Simulation summary

[ωB97M-V//r2SCAN+rVV10] silicon (100)-(2×1) whose dimers each hold one OH and one hydrogen, with all OH on the same side of the row, etch step (*Si)2(*SiH)Si(OH) + HCl(g) → (*Si)(*SiH)SiCl(OH) + *SiH (HCl breaking the Si-Si back bond), 1.18 nm² surface cell (remark: r2SCAN+rVV10 missed its lab check on barriers; a lower path may exist): activation barrier relative to the adsorbed state = 2.29 eV, apparent activation barrier relative to the separated reactants = 1.83 eV, energy barrier for the back reaction = 2.39 eV